DFT results

optB86b-vdW on r²SCAN geometries run on W in Im-3m, cubic, Os impurity (remark: the same calculation in r2SCAN missed its lab check on differences between solutes) finished: activation energy for vacancy-mediated diffusion at equilibrium, referenced to the most stable site = 4.39 eV
r²SCAN+rVV10 run on Cl2 on the bare nickel (111) surface, coverage 1.20 per nm², reacted: split into 2 × Cl (on Ni), 1 Cl-Cl bond opened finished: shortest bond from adsorbate Cl to surface Ni = 2.28 angstrom
r²SCAN on HSE06 geometries run on monoclinic HfO2 in P21/c, monoclinic, Al–Nb complex (Al_Hf–Nb_Hf), charge -1, spin 1/2, about C1 symmetry, nucleus: Hf with 7 O at 2.04 to 2.26 Å, 3.47 Å from the atom with the most spin finished: spin-up minus spin-down electron count in the atom's Voronoi cell = 0.005 electrons
DD-r²SCAN + one-dimensional multiphonon theory with HSE06 coupling run on 4H-CSi, Sc–C complex (Sc_Si–C_i), on the quasi-cubic site of Si, net spin 0 μB at charge +1 and 1 μB at charge 0 (remark: from an extrapolated curve; such values missed their lab check badly, and real capture can be far faster) finished: σp (direct multiphonon, 300 K, q = 0) = 2.1e-18 cm²
RPBE//rev-vdW-DF2 run on reaction Sc(Me-amd)Cp2* → Sc(CH3NC(CH3)NCH2)Cp2* + H* on Al/Sc-terminated Al3Sc(111) precovered with 2.5 CH3CH(CH2)CH3 per nm², 2.03 nm² cell, Me-amd: N,N'-dimethylacetamidinate (remark: any barrier to entering the layer is left out) finished: transition-state energy relative to the gas-phase reactant = 2.17 eV
PBE0-D3(BJ)/SMD//B3LYP-D4 run on reaction in which HO2⁻ in water oxidizes the silicon–silicon bond of the Si model cluster SiF3-SiH(SiH3)2, 3 further explicit waters, etchant at 1 mol/L, multistep oxidation (remark: this method missed its lab check) finished: ΔGRC relative to isolated reactants (T = 25 °C) = 18.9 kJ mol⁻¹, ΔGIM relative to the sum of the isolated reactants (adduct intermediate, T = 25 °C) = -53.8 kJ mol⁻¹, ΔG‡ of TS2 for Si–O formation with Si–Si cleavage, O–O cleavage and H transfer at 25 °C, measured from the separated reactants = -27.8 kJ mol⁻¹, product-complex free energy at 25 °C, referenced to the free reactants = -557.2 kJ mol⁻¹
DFT (r2SCAN) run on corundum (Al2O3), Au atom occupying an Al lattice site (Au_Al), net spin 2 μB at charge 0 and 1 μB at charge -1 (remark: such values missed their lab check) finished: reorganisation energy λ for q = 0, starting at the q = -1 equilibrium geometry = 1.27 eV, Huang–Rhys factor S for relaxation in charge state 0 from the geometry of charge state -1 = 32, effective vibrational energy ħΩ of the charge 0 state along the 0/-1 configuration coordinate = 31 meV, reorganisation energy λ for q = -1, starting at the q = 0 equilibrium geometry = 1.36 eV, Huang–Rhys factor S for relaxation in charge state -1 from the geometry of charge state 0 = 36, effective vibrational energy ħΩ of the charge -1 state along the 0/-1 configuration coordinate = 30 meV
r²SCAN+rVV10 run on SH- and H-passivated Ge(100)-2×1 (one of each per dimer, SH lining one side of the row and H the other), Mo atom (in ClMoO2; bonded to 2 O and Cl, and to S of the surface) of the adsorbed product of the step S-H* + MoO2Cl2 → S-MoO2Cl* + HCl, coverage 0.78 per nm² (remark: the product may have lower forms) finished: shortest Mo-O bond distance = 1.68 angstrom, longest Mo-O bond distance = 1.71 angstrom, Mo–Cl bond length = 2.28 angstrom, Mo–S bond length to the surface = 2.26 angstrom, height above the topmost non-hydrogen atom of the adsorbate-free surface = 0.1 angstrom
r²SCAN-D4/SMD//B3LYP-D4 run on reaction in water with H2O2 and ZrF3(OSi(OH)3) as reactants and ZrF3(OOH) and Si(OH)4 as products, undissociated molecules at 1 mol/L in pure water, no explicit solvent (remark: checked against only a few measurements) finished: ΔG_rxn at 25 °C = -6.3 kJ mol⁻¹
r²SCAN on HSE06 geometries run on c-BN, Ni atom occupying a B lattice site (Ni_B), charge 0, spin 3/2, about Td symmetry, nucleus: B with 4 N at 1.56 Å, 3.61 Å from the atom with the most spin, mean of 6 alike finished: CQ(¹¹B) = -0.05 MHz, spin-up minus spin-down electron count in the atom's Voronoi cell = 0.000 electrons
harmonic transition-state theory on RPBE//rev-vdW-DF2 run on reaction Ta((CH3)3CN)(N(CH3)2)3(NH3)* → Ta((CH3)3CN)(N(CH3)2)2(NH3)* + N(CH3)2* on N-terminated ε-TaN(10-11) finished: log10 of the backward rate constant in site⁻¹ s⁻¹ at 300 °C and unit coverages = -8.3
ωB97X-D3(BJ) run on NbI5 + SiH2Cl2 → NbHI4 + SiHCl2I (gas-phase ligand exchange) finished: molar activation entropy from infinitely separated reactants along the singlet reaction path at 1 bar and 298 K = -187.7 J/(mol K), vibrational zero-point component of Δ‡H on the singlet PES referenced to the separated reactants = 2.6 kJ mol⁻¹
HSE06 ΔSCF on r²SCAN+rVV10 geometries run on clean m-ZrO2(-111), Si atom (bonded to H and 3 Cl, and to O of the surface) of intact adsorbed SiHCl3, coverage 0.75 per nm² (remark: its lab check passed, but had no case like this; at best metastable, as a reacted form is lower) finished: Si 2p3/2 BE (vs. E_vac of the adsorbate-free surface, one-point calibration to experiment) = 108.18 eV
r²SCAN+rVV10 on rescaled r²SCAN geometries run on MoP in P-6m2, hexagonal, Cl_i migration, on the way Cl takes a site of P and pushes that atom out (remark: not checked against measurements; the small cell strains the saddle, raising its energy; reaching this path from the most stable site may cost more) finished: classical migration barrier in the [001] direction (no zero-point correction) = 2.73 eV, energy barrier for [001] diffusion with zero-point vibrational energy from r2SCAN = 2.70 eV
DFT (r2SCAN) run on (Mg, Si) co-doped layered hexagonal Al0.67Sc0.33N with 8.33% Mg and 8.33% Si on the cation sites, layers held flat, stress-free, one quasi-random Al24Sc16Si4Mg4N48 cell (remark: not checked against measurements) finished: ΔE vs. wurtzite (B4) = 97.5 meV per formula unit
DFT (r2SCAN) run on LiNbO3-type LiO3Ta, Ba atom occupying a Ta lattice site (Ba_Ta) finished: nearest-neighbor Ba-O distance (charge state +3) = 2.52 angstrom, displacement of Ba from the lattice site in charge state +3 = 0.46 angstrom, nearest-neighbor Ba-O distance (charge state +1) = 2.41 angstrom, displacement of Ba from the lattice site in charge state +1 = 0.51 angstrom, nearest-neighbor Ba-O distance (charge state -1) = 2.41 angstrom, displacement of Ba from the lattice site in charge state -1 = 0.65 angstrom